Simulation summary

- yttrium barium copper oxide YBa2Cu3O7 in Pmmm: DFT-PBEsol (remark: doubtful) density of states within about 0.4 eV of the Fermi level 0.331 states/eV per atom
- Sc4Se3Te3 in Pm: PBE+D3(BJ) density of states within about 0.4 eV of the Fermi level 0.119 states/eV per atom
- Pt4SSe4Te3 in P3m1, -1.5% biaxial strain in the (0001) plane: DFT-PBE (remark: doubtful: the average over energy may be far from the value at the Fermi level itself, and can even change the other way) density of states within about 0.4 eV of the Fermi level 0.332 states/eV per atom
- Ca2Hg2CTe in P-6: r²SCAN+rVV10 density of states within about 0.4 eV of the Fermi level 0.279 states/eV per atom
- Ti4S7Te in Pm, +1% biaxial strain in the (001) plane: DFT (LDA) (remark: doubtful) density of states within about 0.4 eV of the Fermi level 0.510 states/eV per atom
- TaWS2Se2 in P3m1, +1.2% uniaxial strain along [1-100]: PBE+D3(BJ) (remark: doubtful: the average over energy may be far from the value at the Fermi level itself, and can even change the other way) density of states within about 0.4 eV of the Fermi level 0.348 states/eV per atom
- magnesium bismuth oxide MgBi2O5 in Cmcm, at 3 GPa: rSCAN density of states within about 0.4 eV of the Fermi level 0.277 states/eV per atom
- indium beryllium nitride InBeN in Cmce: DFT (r2SCAN) density of states within about 0.4 eV of the Fermi level 0.091 states/eV per atom
- C14 HfAl2: DFT-PBE density of states within about 0.4 eV of the Fermi level 0.361 states/eV per atom
- Nb2W2SSe7 in P3m1: rev-vdW-DF2 density of states within about 0.4 eV of the Fermi level 0.390 states/eV per atom
- Ti7TaSiC3 in Cm, +1.5% shear strain between [001] and [010]: RPBE density of states within about 0.4 eV of the Fermi level 0.704 states/eV per atom
- iron cobalt boride Fe3CoB4 in C2221: DFT-PBE density of states within about 0.4 eV of the Fermi level 0.688 states/eV per atom, spin polarisation near the Fermi level -57.20 %, largest spin moment on one atom 1.453 μB